Computed values

Task: estimate the RPBE//rev-vdW-DF2 result for monoclinic Cu-Al compound CuAl (100) (C2/m, monoclinic) (outer planes as cut: AlCu/Cu/Al/Al at depths of 0.0/1.1/1.2/1.5 Å, axes: 12.1 × 4.1 × 6.9 Å) (remark: not checked against measurements).
Answer: work function φ 4.21 eV

Q: What does r2SCAN+rVV10 give for Cr_W with an adjacent S vacancy in freestanding single-layer 2H-WS2 (remark: not checked against measurements)?
A: The E_bind for neutral defects (positive if bound) is 0.16 eV.

Task: estimate the r2SCAN ΔSCF on r2SCAN+rVV10 geometries result for a surface C atom (bonded to 3 H, and to C of the adsorbate; 1.0 Å above the adsorbate-free surface's top heavy atom) beside reacted hexafluorobutadiene (turned into C5H3F6 (with CH3 from the slab, on Si)) on α-cristobalite SiO2(101) with 4.9 Si-CH3 per nm² (coverage 0.61 per nm²) (remark: its lab check passed, but had no case like this; other products may be lower).
Answer: binding energy E_b of the carbon 1s level with respect to the vacuum level of the surface without adsorbates (calibrated to one measured line) 290.35 eV

Task: estimate the r2SCAN on r2SCAN+rVV10 geometries result for a surface Mo atom (bonded to O and 10 Mo, and to O of the adsorbate; 1.1 Å below the adsorbate-free surface's top heavy atom) beside intact adsorbed CF3COOH on (110) surface of molybdenum with a 2×1 superstructure of oxygen in threefold hollows at half-monolayer coverage (areal coverage of 0.89 per square nanometer) (remark: at best metastable, as a reacted form is lower).
Answer: ground-state partial charge on Mo from Bader analysis 0.55 e and Bader charge of Mo with the core hole (hole charge included) 0.11 e